Simulation summary

Q: What does r²SCAN give for ZrTa2B6 (P6/mmm)?
A: The shear modulus of elasticity is 230 GPa and the Young's modulus of elasticity is 545 GPa.

Q: What does r²SCAN give for cubic AsCu₆Ge (#225)?
A: The shear modulus of elasticity is 45 GPa and the Young's modulus of elasticity is 121 GPa.

Task: estimate the r²SCAN+rVV10 result for tetragonal Ba₉O₈ (#139).
Answer: shear modulus of elasticity 34 GPa and Young's modulus of elasticity 87 GPa

Task: estimate the r²SCAN result for Ti4VB4C3 (P-3m1).
Answer: shear modulus of elasticity 223 GPa and Young's modulus of elasticity 522 GPa

Task: estimate the GGA-PBEsol result for Fe3AlTe2 (P63/mmc).
Answer: shear modulus of elasticity 27 GPa and Young's modulus of elasticity 68 GPa

Q: What does r²SCAN give for HgAl2SiSb4 (I-4)?
A: The shear modulus of elasticity is 29 GPa and the Young's modulus of elasticity is 75 GPa.

Q: What does r²SCAN give for orthorhombic PbS₄Sc₂ (#62)?
A: The shear modulus of elasticity is 37 GPa and the Young's modulus of elasticity is 96 GPa.

Task: estimate the r²SCAN result for tetragonal In₂O₆Te (#136).
Answer: shear modulus of elasticity 79 GPa and Young's modulus of elasticity 208 GPa

Task: estimate the r²SCAN result for tetragonal Ga₂InLi (#123).
Answer: shear modulus of elasticity 19 GPa and Young's modulus of elasticity 51 GPa

Task: estimate the r²SCAN result for orthorhombic AlGeN₃Zn (#21).
Answer: shear modulus of elasticity 113 GPa and Young's modulus of elasticity 285 GPa

Task: estimate the r²SCAN result for monoclinic BiLa₃O₃ (#15).
Answer: shear modulus of elasticity 26 GPa and Young's modulus of elasticity 68 GPa

Q: What does r²SCAN+rVV10 give for trigonal Al₂AsGa₄Sb₅ (#156)?
A: The shear modulus of elasticity is 35 GPa and the Young's modulus of elasticity is 88 GPa.

Q: What does r²SCAN+rVV10 give for trigonal AlAsSeZn (#156)?
A: The shear modulus of elasticity is 36 GPa and the Young's modulus of elasticity is 94 GPa.

Task: estimate the r²SCAN result for orthorhombic BeTe₂Zn (#29).
Answer: shear modulus of elasticity 33 GPa and Young's modulus of elasticity 81 GPa

Q: What does r²SCAN+U give for orthorhombic CdCu₂O₄Pt (#65)?
A: The shear modulus of elasticity is 29 GPa and the Young's modulus of elasticity is 81 GPa.

Task: estimate the r²SCAN result for Li4Lu2HfPt9Be38 (P3m1).
Answer: shear modulus of elasticity 116 GPa and Young's modulus of elasticity 274 GPa

Q: What does r²SCAN give for rhombohedral Mg₄N₈TaTi₃ (#166)?
A: The shear modulus of elasticity is 171 GPa and the Young's modulus of elasticity is 408 GPa.

Q: What does r²SCAN give for rhombohedral Be₈CoGa (#166)?
A: The shear modulus of elasticity is 70 GPa and the Young's modulus of elasticity is 176 GPa.

Task: estimate the r²SCAN+rVV10 result for hexagonal HHgS₂Ta (#187).
Answer: shear modulus of elasticity 23 GPa and Young's modulus of elasticity 59 GPa

Task: estimate the r²SCAN result for tetragonal Ni₂SnTi₂ (#136).
Answer: shear modulus of elasticity 80 GPa and Young's modulus of elasticity 205 GPa

Task: estimate the r²SCAN result for orthorhombic O₆Sr₃Ti₂ (#44).
Answer: shear modulus of elasticity 79 GPa and Young's modulus of elasticity 198 GPa

Task: estimate the r²SCAN+rVV10 result for t-Na₃PS₄.
Answer: shear modulus of elasticity 10 GPa and Young's modulus of elasticity 26 GPa

Task: estimate the r²SCAN result for tetragonal LiO₂Ti (#141).
Answer: shear modulus of elasticity 126 GPa and Young's modulus of elasticity 304 GPa

Q: What does r²SCAN+U give for perovskite GdNiO₃ (#62)?
A: The shear modulus of elasticity is 82 GPa and the Young's modulus of elasticity is 215 GPa.